compound; system; theory; remark; result
Ga-Zn-O in the amorphous phase (Ga:Zn at. ratio 1:2); "O atom (neighbours Zn at 1.89 Å (which has 4 O), Zn at 1.92 Å (4 O), Zn at 2.00 Å (4 O), Zn at 2.13 Å (3 O); 3.31 Å from the defect) at an O vacancy (charge 0; the missing O was bonded to 1 Ga and 2 Zn; nearest metals Zn at 1.6 Å, Zn at 1.6 Å, Ga at 1.6 Å, Zn at 3.3 Å and Zn at 3.4 Å)"; HSE06 on r2SCAN geometries; "such values missed their lab check; a learned potential made the glass; the sign means little, as η is near 1"; "quadrupole coupling C_Q of ¹⁷O -1.34 MHz; field-gradient asymmetry η 0.99"
Ga-Zn-O in the amorphous phase (Ga:Zn at. ratio 1:1); "O atom (bonded to 1 Ga and 3 Zn; 3.98 Å from the defect) at interstitial H (charge -1; as a hydroxyl; nearest metals Zn at 2.5 Å, Zn at 2.6 Å, Zn at 3.0 Å, Ga at 3.0 Å and Zn at 3.2 Å)"; DFT-r2SCAN; "such values missed their lab check; a learned potential made the glass; metals trap two of the electrons"; "quadrupole coupling C_Q of ¹⁷O 2.33 MHz; field-gradient asymmetry η 0.52"
amorphous indium gallium zinc oxide with an atomic ratio of In:Ga:Zn = 1:2:1; "O atom (bonded to 1 In and 2 Ga; 3.11 Å from the defect) at interstitial H (charge -1; as a hydroxyl; nearest metals Ga at 2.3 Å, Ga at 2.3 Å, Zn at 2.8 Å, Zn at 3.0 Å and In at 3.0 Å)"; DFT-r2SCAN; "such values missed their lab check; a learned potential made the glass; metals trap two of the electrons, and in HSE06 such forms are almost never as stable as charge +1; includes a lasting rearrangement of the glass"; "quadrupole coupling C_Q of ¹⁷O 4.16 MHz; field-gradient asymmetry η 0.63"
amorphous InGaZnO4 (cooled at 3 K/ps); "O atom (bonded to 1 In and 2 Ga; to 1 In, 2 Ga and 1 Zn without the defect; 2.75 Å from the defect) at interstitial H (charge +1; as a hydroxyl; nearest metals Ga at 2.3 Å, Ga at 2.6 Å, In at 2.8 Å, Zn at 2.9 Å and In at 3.0 Å)"; DFT-r2SCAN; "such values missed their lab check; a learned potential made the glass; includes a lasting rearrangement of the glass; the sign means little, as η is near 1"; "quadrupole coupling C_Q of ¹⁷O 4.37 MHz; field-gradient asymmetry η 0.91"
In-Ga-O in the amorphous phase (In:Ga at. ratio 2:1); O atom (bonded to 2 In and 1 Ga at 1.85 to 2.16 Å), melt-quench model no. 7, without defects; LAK on r2SCAN geometries; "such values missed their lab check; a learned potential made the glass"; quadrupole coupling C_Q of ¹⁷O 4.72 MHz
amorphous indium gallium zinc oxide with an atomic ratio of In:Ga:Zn = 2:3:1; O atom (bonded to 1 In and 2 Ga at 1.84 to 2.07 Å), melt-quench model no. 7, without defects; r2SCAN with semicore states; "such values missed their lab check; a learned potential made the glass"; quadrupole coupling C_Q of ¹⁷O 5.73 MHz
In2O3 in the amorphous state; "O atom (bonded to 3 In; 2.91 Å from the defect) at interstitial H (charge -1; as H on metal; nearest metals In at 1.9 Å, In at 2.7 Å, In at 2.9 Å, In at 3.1 Å and In at 3.2 Å)"; HSE06 on r2SCAN geometries; "such values missed their lab check; a learned potential made the glass; usually not the lowest form at this charge"; quadrupole coupling C_Q of ¹⁷O 6.08 MHz
amorphous indium gallium zinc oxide with an atomic ratio of In:Ga:Zn = 3:2:1; O atom (bonded to 2 In, 1 Ga and 1 Zn at 1.90 to 2.28 Å) (the lower in coupling of 2 such), melt-quench model no. 5, without defects; LAK on r2SCAN geometries; "such values missed their lab check; a learned potential made the glass"; quadrupole coupling C_Q of ¹⁷O -2.90 MHz